We ran DFT-PBEsol on CaBaGe2O6 in P4/mmm, tetragonal (cell parameters taken from BaCaSn2O6) and found that its calculated band gap is 0.0 eV. We ran PET-OMAD-S (machine-learned potential) on VTi2TaSi4 in Pmm2, orthorhombic (remark: doubtful: it relaxed to a cell whose proportions differ from the given one's by over 8%) and found that its shear modulus (Hill average) is 53.05 GPa and its Young's modulus (Hill average) is 142.4 GPa. We ran PET-OMat-S (machine-learned potential) on ordered Al0.75In0.25N in Cm, monoclinic and found that its volume is 12 Å³/atom. We ran DFT-r2SCAN on GeSi11 in Pmm2, orthorhombic (ε_[010] = +3%, uniaxial) and found that its hole mass (harmonic mean over directions) is 0.202 m_e, its energy relative to the unstrained cell is 9.314 meV/atom and its uniaxial stress, positive in tension is 4.798 GPa.